Computed values

formula, symmetry, case, functional, remark, result
La6SbBi5 (010), "C2/m, no. 12", 13.9 Å slab, hybrid DFT (HSE06), -, computed band-gap energy 0.00 eV
Ba3CaLa2N4, Pm, -, rev-vdW-DF2, -, formation energy per atom -0.98 eV atom⁻¹
Ga2BiSbO8, "Cmmm, no. 65", -, hybrid DFT (HSE06), doubtful: it includes the strain energy of another functional's geometry, formation energy per atom -1.40 eV atom⁻¹
Ga2SnTe (110), "I-42d, no. 122", 8.7 Å slab, hybrid DFT (HSE06), -, computed minimum direct band gap 1.263 eV
MoReS3Te, "Pm, no. 6", "phosphorus substituting for sulfur (site 1 of 3), 16.7% P substitution", SCAN+rVV10, -, electronic density of states near the Fermi level (within about 0.4 eV) 0.392 states/eV per atom
TiRh2Si, I4/mmm, "(100) surface, 7.8 Å film", hybrid DFT (HSE06), doubtful: it includes the strain energy of another functional's geometry, surface energy σ 2.47 J/m2
Ag3Ga2AlS6, "I-4, no. 82", -, DFT (PBEsol), -, formation energy per atom -0.60 eV atom⁻¹
Pb5SnS3Se3, "Pmm2, no. 25", "phosphorus substituting for sulfur (site 1 of 3), 1 of 12 replaced", DFT (r2SCAN), doubtful, substitution energy 1.54 eV